First-principles data

Calculations on orthorhombic Fe2PtPd2Ni3 (Pmm2, no. 25) with DFT (PBEsol) yield a length of lattice vector a of 3.633 Å, a b of 3.698 Å, a length of lattice vector c of 7.407 Å, a density of 11.61 g/cm3 and an average nearest-neighbour interatomic distance of 2.552 Å.